Calculated properties

Crystal & System & Theory & Remark & Initial-state chemical shift of the Ga 1s binding energy from its mean in the defect-free film [eV] & Initial-state gallium 1s core-electron binding energy minus that of the same atom without the defect [eV] \\
\hline
amorphous In-Ga-Zn oxide (In:Ga:Zn = 1:3:2) & Ga atom (bonded to 5 O; to 4 O without the defect; 3.84 Å from the defect) at an O vacancy holding one H (charge -1; as H on metal; the missing O was bonded to 1 In, 1 Ga and 1 Zn; nearest metals Zn at 1.8 Å, In at 2.3 Å, Ga at 2.8 Å, Zn at 3.2 Å and Ga at 3.5 Å) & DFT-r2SCAN & not checked against measurements; a learned potential made the glass; metals trap two of the electrons, and in HSE06 such forms are almost never as stable as charge +1; includes a lasting rearrangement of the glass; without the cell's charged background, about 0.2 eV higher per unit of positive charge; with the core hole its sign may differ & -0.21 & -0.09 \\
amorphous oxide with a metal composition of In:Ga:Zn = 1:1:4 & Ga atom (with a share of the trapped electrons; neighbours O at 1.84, 1.86 and 1.90 Å; nearest metal Zn at 2.51 Å; 1.63 Å from the defect) at an O vacancy (charge 0; the missing O was bonded to 1 Ga and 2 Zn; nearest metals Zn at 1.5 Å, Ga at 1.6 Å, Zn at 1.8 Å, Zn at 3.4 Å and In at 3.6 Å) & DFT-r2SCAN & not checked against measurements; a learned potential made the glass; with the core hole its sign may differ & -0.08 & 0.45 \\